{"formula": "indium rhodium bromide (InRhBr6)", "sg": "C2", "case": "atomically thin sheet, 1L", "xc": "r²SCAN+D3(BJ)", "CBM depth below vacuum [eV]": 4.73}